First-principles data

| formula | symmetry | system | method | remark | result |
|---|---|---|---|---|---|
| scandium trialuminide | Pm3̄m | Si diffusing by the vacancy mechanism, substitutional on the Al site, paired with V_Al | PBEsol on r2SCAN geometries | not checked against measurements; activation energies built on it missed their lab check | migration barrier (in all three dimensions) 1.08 eV; top of the highest hop in which the guest moves (above the lowest guest-vacancy pair) 1.06 eV |
| reaction HCOOH* → HCO* + OH* on Ru(0001) precovered with 1.3 (EtCp) per nm² | - | periodic surface cell of 1.59 square nanometres | rev-vdW-DF2 | this method missed its lab check on clean surfaces' barriers; an adsorbed state may be short-lived | reverse activation barrier from the separately adsorbed products 0.82 eV |
| reactant complex of the gas-phase reaction Al(CH3CH(CH3)O)(CH3)2 + cyclo[OSiH2OSiH2] → Al(OSiH2OSiH2CH3)(CH3CH(CH3)O)(CH3) | - | singlet; second reactant: a molecular model of a siloxane ring of two Si; surface modeled: silica | PBE0-D3(BJ)//ωB97X-D3(BJ) | not checked against measurements | enthalpy at 298 K relative to the separated reactants -77.3 kJ/mol |
| α-quartz SiO2(0001) with 9.7 geminal silanols per nm² | - | etch step (*O)2SiF2 + HF(g) + H2O(g) → (*O)SiF3 + *OH + H2O(g) (HF breaking the Si-O back bond, with H2O as the proton's relay), 1.44 nm² cell | rev-vdW-DF2//r2SCAN+rVV10 | not checked against measurements | co-adsorption energy of both molecules before reaction (negative if bound) -1.30 eV; reaction energy (from the separated reactants to the separated products) 0.07 eV; reaction energy (from the separated reactants to the separated products, at the best site found) -0.29 eV; reaction energy (from the separated reactants to the adsorbed products, before desorption) -0.52 eV |
| clean NiAl(110) surface | - | surface Ni atom (bonded to H, 6 Al and 4 Ni; 0.2 Å below the adsorbate-free surface's top heavy atom; one of 2 alike) beside reacted HBr (split into Br (on Al and Ni) and H (on Ni)), θ = 1.08 nm⁻² | r2SCAN+rVV10 | other products may be lower | bond length Ni-H 1.68 Å; shortest bond length Ni-Al 2.40 Å; longest bond length Ni-Al 2.52 Å; shortest bond length Ni-Ni 2.69 Å; longest bond length Ni-Ni 2.93 Å |
| the reaction Si(CH3)3(OC(CH3)(CHC(CH3)(O)))* → acac* + Si(CH3)3* on Mo(110) | - | acac: acetylacetonate | RPBE//rev-vdW-DF2 | not checked against measurements | reaction energy (each species adsorbed separately) -0.65 eV |
| gas-phase DEA channel MoCl₄(NH₂) + e⁻ → MoCl₄⁻ + NH₂ | - | - | CCSD(T)//ωB97X-D3(BJ) | not checked against measurements; some of this molecule's thresholds have a large triples correction | thermochemical threshold energy at 0 K -0.58 eV |
| solid Al(C2H6Se)Cl3 (C2H6Se has SMILES C[Se]C) | - | molecular crystal, space group Pbcm, 4 formula units per primitive cell | PBE0-D4//rev-vdW-DF2 | the same calculation in rev-vdW-DF2 missed its lab check on differences between like compounds | static sublimation energy (no vibrations) 94.1 kJ/mol; sublimation enthalpy at 298 K 88.5 kJ/mol; D4 dispersion part of the static sublimation energy 78.7 kJ/mol |